Ru(CH₂CHCHCH₂)* + O* → Ru(CH₂CHCHCH)* + OH* step on the (101̄1) surface of Ru
functional: r²SCAN+rVV10//rev-vdW-DF2
remark: the same calculation in rev-vdW-DF2 missed its lab check
activation barrier from the separately adsorbed reactants: 1.44 eV